Simulation summary

Calculations on cleavage fracture along a (111) sheet of H_i defects in cubic iridium (space group Fm-3m) (3.91 H per nm² or 1 per 4 primitive cells of the plane, neutral cell, cut between atomic planes 2.22 Å apart) with RPBE on rescaled r²SCAN geometries yield a change in the relaxed work of separation per H atom (its segregation energy from the crystal to the new surface, negative if it embrittles) of -1.50 eV and a relative change in the relaxed work of separation (from the pure crystal's) of -22.1 %.